formula; symmetry; theory; energy relative to the P41212 structure [meV/atom]
quartz (silica); P3₂21, #154; PBE+D3; -8.66